DFT results

baddeleyite-type HfO₂, C_{O} defect, Wyckoff position 4e, coordinated by 3 Hf and 1 O at an average distance of 2.19 Å / r2SCAN with HSE06 band edges (remark: an unsure finite-size correction; the host's gap may be too narrow) / transition level above valence band (+4/+3): 2.19 eV / transition level below conduction band (+4/+3): 3.50 eV